r2SCAN run on AuLi2 (I41/amd) finished: V/N = 15.2 Å³ per atom
PBEsol run on CuAl2O4 (Fd-3m), -0.5% uniaxial strain along [001] finished: density of states within about 0.4 eV of the Fermi energy = 0.484 states/eV per atom, spin polarisation of the electronic states near the Fermi level = -69.48 %, maximum spin magnetic moment on a single atom = 0.635 Bohr magnetons, strain energy = 0.039 meV/atom, σ_uniaxial (tensile > 0) = -0.327 GPa
LAK run on AsBa4Br2Sb (I-4m2) (remark: doubtful: it includes the strain energy of another functional's geometry) finished: E_f = -1.82 eV per atom
LDA run on C3H6CrN2O6 (P21/m), at 0.5 GPa finished: V/N = 9.1 Å³ per atom
r²SCAN+rVV10 run on S2Se4TiW2 (P3m1), -2.4% uniaxial strain along [11-20] finished: density of states within about 0.2 eV of the Fermi energy = 0.244 states/eV per atom
N12 run on CsCl-type CoSi, +1.6% uniaxial strain along [001] finished: magnetic moment per atom = 0.23 μB/atom
HSE06 run on PtScTi (P-62m) (remark: doubtful: it includes the strain energy of another functional's geometry) finished: E_f = -1.00 eV per atom
LAK run on AlB2-type NbB2 (P6/mmm) finished: V/N = 9.5 Å³ per atom
LDA run on Ni2PtSc3 (P4/mmm) finished: theoretical bandgap = 0.00 eV
r2SCAN run on Tl2SnCl6 (Fm-3m) finished: theoretical smallest direct gap = 2.974 eV
HSE06+D3(BJ) run on C10H12P2O8S2 (P-1) finished: E_f = -0.31 eV per atom
HISS run on BrF2I3Rb2 (I4mm) finished: V/N = 34.6 Å³ per atom
B3LYP run on CSe2 (Pnma) finished: theoretical smallest direct gap = 3.747 eV
HISS run on Co3Ta (Pmmn) finished: magnetic moment per atom = 1.01 μB/atom
LDA run on 15R-SiC (R3m), -0.8% uniaxial strain along [1-100] finished: CBM effective mass = 0.35 m_0 [experiment: unstrained SiC (15R, R3m): electron mass 1 m_e]
vdW-DF run on Li3WO3H3 (R3) finished: elastic tensor component C33 = 68.32 GPa, elastic tensor component C44 = 11.10 GPa, ν_H = 0.317, polycrystalline P-wave velocity = 4.149 km s⁻¹, shear sound speed (polycrystalline) = 2.146 km s⁻¹, elastic-constant Debye temperature T_D = 324.6 K